First-principles data

When a periodically ordered alloy containing 1 Ge_Si per 8 Si lattice sites in Si (silicon) [Fd-3m, #227] (P-43m Si7Ge cell, zero net charge, (111)[11-2] shear deformation with all other strains free to relax) is calculated with DFT-r2SCAN, the bond distance r_Si–Ge (bond with the largest elongation, shear strain 17.5%) is 2.417 Å, the bond distance r_Si–Ge (bond with the largest elongation, shear strain 21%) is 2.426 Å, the bond distance r_Si–Ge (bond with the largest elongation, shear strain 24.5%) is 2.438 Å, the bond distance r_Si–Ge (bond with the largest elongation, shear strain 28%) is 2.447 Å, the bond distance r_Si–Ge (bond with the largest elongation, shear strain 31.5%) is 2.458 Å and the bond distance r_Si–Ge (bond with the largest elongation, shear strain 35%) is 2.469 Å.